Simulation summary

| Crystal | Case | Functional | Remark | Result |
|---|---|---|---|---|
| NH₂/NH-terminated a-Si₃N₄ (4.3 NH₂ nm⁻², 4.3 NH nm⁻²) | N atom (bonded to 2 C and Hf, and to Si of the surface) of intact adsorbed Hf(NMe2)4, adsorbate coverage of 0.86 per nm² | r2SCAN ΔSCF on r2SCAN+rVV10 geometries | its lab check passed, but had no case like this; one small patch, and a learned potential made the glass; the surface is metastable, as it has a lower form; a bond of the surface opens | binding energy E_b of the nitrogen 1s level with respect to the vacuum level of the surface without adsorbates (calibrated to one measured line) 403.57 eV; E_B(N 1s) − E_B(substrate N 1s) 2.55 eV; N 1s BE shift from the substrate line (initial-state part only) 2.36 eV; N 1s final-state shift vs. the substrate line 0.19 eV |
| bare (100)-oriented silicon surface with asymmetric dimers in a primitive (2×2) pattern | N atom (bonded to H, N and C) of intact adsorbed benzotriazole, adsorbate coverage of 0.85 per nm² | HSE06 ΔSCF on r2SCAN+rVV10 geometries | its lab check passed, but had no case like this; less sure, as electrons probably drifted into a level that the hole pulls down | binding energy E_b of the nitrogen 1s level with respect to the vacuum level of the surface without adsorbates (calibrated to one measured line) 407.08 eV |